Q: What does PET-MAD-S 1.6 (machine-learned potential) give for VB3 (space group R-3m) (remark: without LO-TO splitting)?
A: The ω_max(Γ) is 975 cm-1.

Task: estimate the HSE12s result for the (110) surface of MnPdGa2 (space group P4/mmm) (3.9 Å film).
Answer: total magnetic moment per atom 0.99 μ_B/atom

Task: estimate the HISS result for the Sr2Pd4P3(100) surface (space group I-4m2) (4.2 Å thin film) (remark: doubtful).
Answer: work function φ 3.86 eV

Task: estimate the r2SCAN+rVV10 result for NbMoCr3C2 (space group Cm).
Answer: mean atomic volume 10.7 A^3/atom

Q: What does DFT (PBEsol) give for Cs2Al2P2S (space group C2/m)?
A: The theoretical widest band gap in the vicinity of the Fermi level is 1.737 eV and the theoretical occupied-unoccupied gap is 1.737 eV.

Task: estimate the r2SCAN+rVV10 result for the Fe5Ir(101) surface (space group P4/mmm) (8.0 Å thin film).
Answer: work function φ 4.20 eV

Task: estimate the DFT (LDA) result for the (100) surface of RbCuO2 (space group Cmcm) (7.3 Å film).
Answer: ionisation energy 3.90 eV

Task: estimate the OFR2 result for Pt_{Ir} in iridium dioxide (space group P42/mnm) (sublattice concentration 1/8).
Answer: electronic density of states near the Fermi level (within about 0.4 eV) 0.472 states/eV per atom

Q: What does r2SCAN+D3(BJ) give for the Cu2CdGeSTe3(010) surface (space group Cm) (12.7 Å thin film)?
A: The surface energy σ is 0.63 J/m^2.

Q: What does DFT (PBEsol) give for the Pb2SnS3(010) surface (space group Imm2) (8.8 Å thin film)?
A: The surface energy σ is 0.28 J/m^2.

Task: estimate the DFT (LDA) result for the (110) surface of PdAl4Si (space group I41/amd) (4.2 Å film).
Answer: theoretical bandgap 0.00 eV

Task: estimate the hybrid DFT (HSE06) result for BaTlO6I (space group P312).
Answer: lattice parameter along the a axis 5.552 Å and unit-cell edge length c 5.616 Å

Task: estimate the hybrid DFT (HSE06) result for a film, in (001) orientation, of ZrAuAl2 (thickness: approx. 13 Å, indexing: ordered cell, substitution: Ga for outermost Al).
Answer: theoretical bandgap 0.00 eV

Task: estimate the DFT (PBEsol) result for In3Te2 (space group R-3m).
Answer: mean atomic volume 29.7 A^3/atom

Task: estimate the DFT (PBEsol) result for N_{O} (site 1 of 2) in AuBiOSe (space group P21) (sublattice concentration 1/8).
Answer: lattice parameter along the a axis 5.629 Å, lattice parameter b 5.686 Å, unit-cell edge length c 10.49 Å, average distance from the dopant site to its 8 nearest neighbors 2.572 Å and relative variation of the volume per atom 0.872 %

Q: What does DFT (r2SCAN) give for Lu4Sn3GeO14 (space group R-3m)?
A: The average electron effective mass is 0.33 m0.

Task: estimate the DFT (r2SCAN) result for Au_{Be} in BeCdSe2 (space group Pmn21) (sublattice concentration 1/8).
Answer: ΔE_sub 2.65 eV

Task: estimate the PET-OMat-S (machine-learned potential) result for Rh3CoRu3Ti (space group Pmm2).
Answer: Voigt–Reuss–Hill shear modulus 110.2 GPa, VRH-averaged elastic modulus E 285.1 GPa, frequency of the highest optical mode at Γ in the computed cell 241.0 cm-1, alloy formation enthalpy from the Pmm2 parent compounds Rh3Co4Ti and Rh3Ru4Ti 31.06 meV/atom, VRH Poisson's ratio 0.293 and vL (polycrystal) 5.883 km s⁻¹

Q: What does DFT (PBEsol) give for lead disulfide (space group Pa-3)?
A: The theoretical bandgap is 0.66 eV.

Task: estimate the DFT (r2SCAN) result for neutral Vac_{C} (next to 3 Hf and 3 V) in Hf5VC2N4 (space group P3m1) (48-atom supercell) (remark: doubtful: the cells may be in different spin or electronic states, so their differences needn't come from the stated change).
Answer: electronic density of states near the Fermi level (within about 0.4 eV) 0.290 states/eV per atom

Q: What does MS1 give for a neutral Y vacancy in YAg5 (space group F-43m) (24-atom cell)?
A: The electronic density of states near the Fermi level (within about 0.4 eV) is 0.460 states/eV per atom.

Q: What does HISS give for a 2D form of Mo3S2Se3Te (space group Cm) (1 monolayer)?
A: The theoretical Eg (direct) is 1.956 eV and the direction-averaged hole mass mh (harmonic mean) is 0.537 m0.

Task: estimate the r2SCAN+D3(BJ) result for a neutral Al vacancy (site 3 of 4) in In2Al4P5As (space group P3m1) (48-atom cell) (remark: doubtful: the moment doesn't fit the electron count, so bands are partly filled on this k-mesh).
Answer: total magnetic moment per cell 1.444 μB and highest spin magnetic moment among all atomic sites 0.288 μB

Q: What does DFT (PBEsol) give for a neutral Rh vacancy (next to 2 Mo and 10 Rh) in MoRh7 (space group Fm-3m) (32-atom cell)?
A: The electronic density of states near the Fermi level (within about 0.4 eV) is 1.135 states/eV per atom.

Q: What does DFT (r2SCAN) give for neutral Nb_{Au} in NbCo4Au (space group F-43m) (24-atom supercell)?
A: The average displacement of first-nearest-neighbor atoms away from the defect site is 0.008 Å and the largest host-atom relaxation distance is 0.039 Å.

Q: What does DFT (PBEsol) give for Zr2Co2Al (space group Immm)?
A: The electronic density of states near the Fermi level (within about 0.2 eV) is 0.948 states/eV per atom, the Voigt–Reuss–Hill shear modulus is 48.39 GPa, the VRH-averaged elastic modulus E is 131.7 GPa, the VRH Poisson's ratio is 0.361, the vL (polycrystal) is 5.635 km s⁻¹ and the shear sound speed (polycrystalline) is 2.628 km s⁻¹.

Task: estimate the v2-sregTM result for the (110) surface of Ta2WMo (space group P4mm) (9.0 Å film).
Answer: work function φ 4.79 eV

Task: estimate the vdW-DF3-opt1 result for ordered Na0.25Li0.75S (space group C222) (remark: doubtful: the cell and its end members may not have kept one structure).
Answer: alloy formation enthalpy from the I4/mmm parent compounds LiS and NaS 16.64 meV/atom

Task: estimate the DFT (LDA) result for O_{Se} in kawazulite (Bi2Te2Se) (sublattice concentration 1/7).
Answer: theoretical widest band gap in the vicinity of the Fermi level 0.212 eV and theoretical occupied-unoccupied gap 0.212 eV
As measured, Bi2Te2Se (R-3m) has a band gap of 0.3 eV (n-type).

Q: What does HSEsol give for the SrCu2AsSb(100) surface (space group P4/nmm) (8.8 Å thin film)?
A: The work function φ is 4.30 eV.

Task: estimate the DFT (r2SCAN) result for the Pb3S2Te(010) surface (space group C2/c) (13.0 Å thin film).
Answer: ionisation energy 4.86 eV

Task: estimate the PET-OMat-S (machine-learned potential) result for a neutral Ga-on-Ti antisite in Ti2Ni2Ga (space group P4/mbm) (30-atom cell, from the pure elements).
Answer: E_form 0.74 eV